- Sn5SiO3 (P2_1, no. 4): DFT (PBEsol) magnetization M 0.0 μB/atom